Simulation summary

1. NaAgPdH4 (I-4m2): GGA-PBE (remark: doubtful: the cell and its end members may not have kept one structure) ΔE$_{mix}$ vs. I4/mmm Na$_{2}$PdH$_{4}$ and I4/mmm Ag$_{2}$PdH$_{4}$ 14.84 meV per atom